First-principles data

compound  symmetry  functional  remark  energy of mixing from BaSn2 and SrSn2 in the Pnma structure [meV/atom]
Ba3Sn8Sr  #31  optB88-vdW  doubtful: it includes the strain energy of another functional's geometry  -5.831